Computed values

crystal  symmetry  case  functional  remark  net spin magnetization summed over all Be sites [electrons]  net spin magnetization summed over all Ga sites [electrons]  net spin magnetization summed over all N sites [electrons]  net spin magnetization summed over all P sites [electrons]
wurtzite GaN  P6_3mc, hexagonal  Be_i-P_N pair, charge +1, spin 1/2, about Cs symmetry  r2SCAN on HSE06 geometries  this charge is never the stable one  0.32  0.26  0.39  0.03